| Crystal | Space group | Theory | Result |
|---|---|---|---|
| Cr46Rh7Al6 | I4/mmm | r²SCAN | average volume per atom 13.1 Å^3/atom |
| Zr$_{4}$C$_{3}$As | P6$_{3}$/mmc | r²SCAN | formation enthalpy -1.08 eV atom⁻¹ |
| LuSiO$_{2}$N (100) surface | C2/c | r²SCAN | γ$_{surf}$ 1.50 J/m^2 |
| Mg$_{2}$Ru | P$\bar{6}$2m | r²SCAN | formation enthalpy 0.06 eV atom⁻¹ |
| NiPt | P4/mmm | r²SCAN | shear modulus 92 GPa; Young's modulus E 243 GPa |
| PdPtSi | I-4m2 | r²SCAN | bulk modulus B$_{0}$ 201 GPa |
| Ba2SrTeO6 | I4/m | r2SCAN+rVV10 | magnetic moment 0.00 μ_B/atom |
| Zr$_{5}$Al$_{2}$C$_{3}$ (01$\bar{1}$5) surface | R$\bar{3}$m | r²SCAN | γ$_{surf}$ 1.94 J/m^2 |
| Ba$_{2}$LaIn$_{5}$As$_{6}$ | P3m1 | r²SCAN | formation enthalpy -0.87 eV atom⁻¹ |
| Sc$_{5}$ZrN$_{4}$ (0001) surface | P$\bar{3}$m1 | r2SCAN+rVV10 | γ$_{surf}$ 1.97 J/m^2 |
| V$_{8}$O$_{7}$ | Fm$\bar{3}$m | r²SCAN | maximum on-site magnetic moment 2.05 Bohr magnetons; magnetisation μ$_{0M}$ 0.00 T; energy advantage of parallel spin alignment over the best alternative arrangement -510 meV per magnetic atom |
| GdHf$_{16}$V(CN$_{2}$)$_{9}$N$_{18}$ | Cm | r²SCAN | volumetric mass density 7.79 g/cm³; ΔE vs. competing phases 34 meV/atom; energy of cohesion 6.81 eV atom⁻¹ |